Formula	Symmetry	System	Theory	Theoretical E_g [eV]
IrN2	P21/c	+1.5% uniaxial strain along [100], other dimensions held	DFT-HSE06	1.17
Zn5Se2Te3	I-4m2	-	DFT-HSE06	2.01